Simulation summary

compound	space group	case	functional	remark	shortest Ce–N separation, defect charge +2 [angstrom]	displacement of Ce from the lattice site in charge state +2 [angstrom]	shortest Ce–N separation, defect charge 0 [angstrom]	displacement of Ce from the lattice site in charge state 0 [angstrom]	shortest Ce–N separation, defect charge -1 [angstrom]	displacement of Ce from the lattice site in charge state -1 [angstrom]
beta-silicon nitride	No. 176	Ce replacing Si	DD-RSH-CAM	this charge state isn't settled	2.13	2.08	2.09	0.17	2.18	0.16